Formula, Space group, Functional, Theoretical density [g/cm3], Formation energy ΔEcp relative to the most competing phases [meV/atom], E_coh [eV/atom]
trigonal NaLi2In4Rh5F30, P-3, r2SCAN, 4.98, 29, 3.96